Simulation summary

- Sr₂NiIn₂Sn₄ [I4/mmm, no. 139]: r²SCAN (remark: metallic, and in good metals electrons carry most of the heat) bulk-to-shear modulus ratio 3.25, compressional wave velocity 3.31 km/s, shear wave velocity 1.55 km/s, average speed of sound 1.74 km/s, TD 175 K, glass limit of κ_lat 0.40 W/m-K
- C₁₄H₁₆N₂O₆S₂ [P2₁/c, no. 14]: r2SCAN+rVV10 heat of formation -0.34 eV per atom
- C₁₀H₉BrO₃ [P2₁, no. 4]: r2SCAN+SOC spin-orbit-induced spin splitting in the valence band 0.00 meV, spin-splitting energy ΔE (CB) 0.00 meV
- CH₆GeI₃N₃ [P2₁/c, no. 14]: r2SCAN+rVV10 splitting of the top two valence bands 0.00 eV